compound	symmetry	system	method	result
aqueous [Ni(H2PO4)(H2O)5]⁺ ion	-	octahedral, triplet, ligand bound by 1 phosphoryl O, protonated at phosphoryl O ×2; ligand, in any protonation state: phosphate	B3LYP-D4/C-PCM with no outer waters	bond length from Ni to the ligand's phosphoryl O 2.052 Å; d_min(Ni–OH2) 2.092 Å; greatest nickel–oxygen bond length to an aqua ligand 2.102 Å
Ru	No. 194	B interstitial defect (B_i), lowest-energy site, B coordinated by 6 Ru	DFT (r2SCAN)	q_Bader(B) -0.05 e; QTAIM atomic basin volume of B 5.6 Å³